Calculated properties

r2SCAN+rVV10 with HSE06 band edges run on Fm-3m RbF(100) on R-3m SrCN2(11-20) finished: valence offset (film less substrate) = -3.50 eV, conduction offset (film less substrate) = -0.164 eV
r2SCAN+rVV10 with HSE06 band edges run on cubic NaCl(100) on δ-ZnCl2(100), lattice match 2 finished: valence offset (film less substrate) = -0.196 eV, conduction offset (film less substrate) = 0.923 eV
r2SCAN+rVV10 with HSE06 band edges run on cubic LiBr(110) on rhombohedral KPrO2(10-14) (remark: 4f levels left out) finished: valence offset (film less substrate) = -1.04 eV, conduction offset (film less substrate) = 0.0722 eV
r2SCAN+rVV10 with HSE06 band edges run on cubic NaBr(100) on rhombohedral GeTe(11-20) finished: valence offset (film less substrate) = -2.25 eV, conduction offset (film less substrate) = 2.38 eV